1. anatase TiO₂, Sc_Ti defect, overall spin moment 1 μB when the defect charge is 0, 0 μB when it is -1: DD-r²SCAN (remark: the same atoms are lower as another defect; such values missed their lab check) vertical emission energy if radiative (electron capture at charge 0) 1.48 eV
2. wurtzite AlN, Os_Al defect, overall spin moment 1 μB when the defect charge is +2, 0 μB when it is +1: HISS (remark: such values missed their lab check) vertical emission energy if radiative (electron capture at charge +2) 4.20 eV, vertical photoionization energy (electron release from charge +1) 5.66 eV, vertical emission energy if radiative (hole capture at charge +1) 0.96 eV, vertical photoionization energy (hole release from charge +2) 2.42 eV
3. monoclinic ZrO2 [P21/c], Ti on Zr's site, net spin 1 μB at charge -1 and 2 μB at charge -2: DD-r²SCAN (remark: the host also self-traps holes; such values missed their lab check) vertical emission energy if radiative (hole capture at charge -2) 4.53 eV
4. monoclinic Ga₂O₃, (V_O + C_O) complex, first O site 4-coordinate by Ga, mean 2.01 Å, second O site 3-coordinate by Ga, mean 1.87 Å, spin-only moments 0 μB (charge +2) and 1 μB (charge +1), charge +1 in a higher-lying local minimum: DD-r²SCAN (remark: one charge is never the lowest (negative U); the host also self-traps holes; such values missed their lab check) vertical emission energy if radiative (hole capture at charge +1) 1.80 eV
5. α-Al₂O₃ [R3̄c, #167], Cu_Al defect, overall spin moment 1 μB when the defect charge is +1, 2 μB when it is 0: r²SCAN (remark: such energies were too low in their lab check) vertical emission energy if radiative (electron capture at charge +1) 6.20 eV, vertical photoionization energy (hole release from charge +1) 0.95 eV
6. hexagonal La₂O₃ [P3̄m1, #164], N_O defect, overall spin moment 0 μB when the defect charge is +1, 1 μB when it is 0, metastable arrangement when it is 0: r²SCAN (remark: one charge is never the lowest (negative U); the host also self-traps holes; such energies were too low in their lab check) vertical emission energy if radiative (hole capture at charge 0) 2.57 eV
7. bixbyite Y₂O₃, Sb_Y defect, Y site surrounded by 6 O atoms averaging 2.28 Å away, m_tot(q = 0) = 0 μB, m_tot(q = -1) = 1 μB, q = 0 not in its ground-state configuration: r²SCAN (remark: one charge is never the lowest (negative U); the host also self-traps holes; such energies were too low in their lab check) vertical emission energy if radiative (hole capture at charge -1) 2.03 eV
8. Si-I, (Siᵢ + Bi_Si) complex, overall spin moment 0 μB when the defect charge is +1, 1 μB when it is 0, metastable arrangement when it is +1: DD-r²SCAN (remark: it has rearranged away from the named sites; such values missed their lab check) vertical emission energy if radiative (electron capture at charge +1) 0.85 eV, vertical photoionization energy (electron release from charge 0) 0.92 eV, vertical emission energy if radiative (hole capture at charge 0) 0.23 eV, vertical photoionization energy (hole release from charge +1) 0.30 eV
9. cubic diamond (C), W_C defect, overall spin moment 2 μB when the defect charge is 0, 1 μB when it is -1: HISS (remark: such values missed their lab check) vertical emission energy if radiative (electron capture at charge 0) 1.18 eV, vertical photoionization energy (electron release from charge -1) 1.23 eV, vertical emission energy if radiative (hole capture at charge -1) 4.79 eV, vertical photoionization energy (hole release from charge 0) 4.84 eV
10. zincblende GaP [F4̄3m, #216], Ir_Ga defect, overall spin moment 0 μB when the defect charge is 0, 1 μB when it is -1, metastable arrangement when it is -1: HSE06 (remark: the spin is unsure; such energies were too low in their lab check) vertical emission energy if radiative (electron capture at charge 0) 0.85 eV, vertical photoionization energy (electron release from charge -1) 1.17 eV, vertical emission energy if radiative (hole capture at charge -1) 1.09 eV, vertical photoionization energy (hole release from charge 0) 1.41 eV
11. ZrSiO₄ [I4₁/amd, #141], Hᵢ defect, overall spin moment 1 μB when the defect charge is 0, 0 μB when it is -1, metastable arrangement when it is 0: HSE06 (remark: one charge is never the lowest (negative U); such energies were too low in their lab check) vertical emission energy if radiative (electron capture at charge 0) 0.73 eV, vertical photoionization energy (electron release from charge -1) 5.05 eV, vertical emission energy if radiative (hole capture at charge -1) 1.41 eV, vertical photoionization energy (hole release from charge 0) 5.73 eV
12. cubic BN, Fe_B defect, overall spin moment 5 μB when the defect charge is 0, 4 μB when it is -1: DD-r²SCAN (remark: such values missed their lab check) vertical emission energy if radiative (electron capture at charge 0) 2.52 eV, vertical photoionization energy (electron release from charge -1) 3.36 eV, vertical emission energy if radiative (hole capture at charge -1) 3.32 eV, vertical photoionization energy (hole release from charge 0) 4.15 eV
13. c-In₂O₃, Ir_In defect, indium site having 6 oxygen neighbours, mean distance 2.18 Å, excess of spin-up over spin-down worth 1 μB at charge +1 and 0 μB at charge 0: HISS (remark: such values missed their lab check) vertical emission energy if radiative (electron capture at charge +1) 0.17 eV, vertical photoionization energy (electron release from charge 0) 1.79 eV
14. HfZrO4 [Pc], La on Zr's site next to a vacancy of O, on the O site with 1 Hf + 2 Zr neighbours at a mean 2.11 Å, net spin 1 μB at charge +2 and 0 μB at charge +1: HISS (remark: such values missed their lab check) vertical emission energy if radiative (electron capture at charge +2) 4.15 eV
15. quartz (SiO₂) [P3₂21, #154], (Hᵢ + N_O) complex, overall spin moment 1 μB when the defect charge is +1, 0 μB when it is 0: DD-r²SCAN (remark: such values missed their lab check) vertical emission energy if radiative (electron capture at charge +1) 6.08 eV, vertical photoionization energy (electron release from charge 0) 9.08 eV, vertical emission energy if radiative (hole capture at charge 0) 1.50 eV, vertical photoionization energy (hole release from charge +1) 4.50 eV
16. monoclinic HfO₂, (V_O + Sc_Hf) complex, O site surrounded by 3 Hf atoms averaging 2.08 Å away, m_tot(q = +1) = 0 μB, m_tot(q = 0) = 1 μB, q = 0 not in its ground-state configuration: HISS (remark: such values missed their lab check) vertical emission energy if radiative (electron capture at charge +1) 0.50 eV, vertical photoionization energy (electron release from charge 0) 3.24 eV
17. zinc-blende SiGe [F-43m], Ir on Si's site, an ordered alloy, net spin 0 μB at charge +1 and 1 μB at charge 0: DD-r²SCAN (remark: such values missed their lab check) vertical emission energy if radiative (electron capture at charge +1) 0.48 eV, vertical photoionization energy (electron release from charge 0) 0.70 eV, vertical emission energy if radiative (hole capture at charge 0) 0.40 eV, vertical photoionization energy (hole release from charge +1) 0.62 eV
18. 4H-SiC, (Si_C + Mg_Si) complex, quasi-cubic (k) C and Si sites, total magnetic moment 2 μ_B for q = +2 and 1 μ_B for q = +1, metastable configuration for q = +1: r²SCAN (remark: one charge is never the lowest (negative U); it has rearranged away from the named sites; such energies were too low in their lab check) vertical emission energy if radiative (electron capture at charge +2) 0.64 eV, vertical photoionization energy (electron release from charge +1) 1.31 eV, vertical emission energy if radiative (hole capture at charge +1) 1.30 eV, vertical photoionization energy (hole release from charge +2) 1.97 eV
19. InGaZnO₄ [P2/m, #10], (Sn_Ga + N_O) complex, ordered cation arrangement, at the O site with 2 Ga and 2 Zn nearest neighbours, mean distance 2.03 Å, net magnetization 1 μB in charge state +1 and 0 μB in charge state 0, metastable structure in charge state 0: DD-r²SCAN (remark: such values missed their lab check) vertical emission energy if radiative (electron capture at charge +1) 0.78 eV, vertical photoionization energy (electron release from charge 0) 3.13 eV, vertical emission energy if radiative (hole capture at charge 0) 0.95 eV, vertical photoionization energy (hole release from charge +1) 3.30 eV
20. rutile GeO2 [P42/mnm], Ni on Ge's site, net spin 0 μB at charge 0 and 1 μB at charge -1: HISS (remark: such values missed their lab check) vertical emission energy if radiative (electron capture at charge 0) 2.54 eV, vertical photoionization energy (electron release from charge -1) 4.69 eV, vertical emission energy if radiative (hole capture at charge -1) 0.35 eV, vertical photoionization energy (hole release from charge 0) 2.50 eV
21. zinc-blende GaAs [F-43m], Os on Ga's site, net spin 0 μB at charge +1 and 1 μB at charge 0: HISS (remark: such values missed their lab check) vertical emission energy if radiative (electron capture at charge +1) 0.72 eV, vertical photoionization energy (electron release from charge 0) 1.08 eV, vertical emission energy if radiative (hole capture at charge 0) 0.64 eV, vertical photoionization energy (hole release from charge +1) 1.00 eV
22. wurtzite GaN [P63mc], Ca on Ga's site next to P on N's site, net spin 0 μB at charge +3 and 1 μB at charge +2, in a metastable form at charge +2: DD-r²SCAN (remark: it has rearranged away from the named sites; one charge is never the lowest (negative U); the same atoms are lower as another defect; a lower electronic state was found; such values missed their lab check) vertical emission energy if radiative (electron capture at charge +3) 0.62 eV, vertical photoionization energy (hole release from charge +3) 3.07 eV
23. β-Si₃N₄, (V_N + C_N) complex, first N site 3-coordinate by Si, mean 1.73 Å, second N site 3-coordinate by Si, mean 1.74 Å, spin-only moments 0 μB (charge +2) and 1 μB (charge +1), charge +1 in a higher-lying local minimum: DD-r²SCAN (remark: one charge is never the lowest (negative U); such values missed their lab check) vertical emission energy if radiative (electron capture at charge +2) 2.88 eV, vertical photoionization energy (electron release from charge +1) 6.70 eV, vertical emission energy if radiative (hole capture at charge +1) 0.25 eV, vertical photoionization energy (hole release from charge +2) 4.07 eV
24. rutile SnO2 [P42/mnm], Os on Sn's site, net spin 3 μB at charge +1 and 2 μB at charge 0: DD-r²SCAN (remark: such values missed their lab check) vertical emission energy if radiative (electron capture at charge +1) 0.56 eV, vertical photoionization energy (electron release from charge 0) 2.03 eV, vertical emission energy if radiative (hole capture at charge 0) 1.96 eV, vertical photoionization energy (hole release from charge +1) 3.43 eV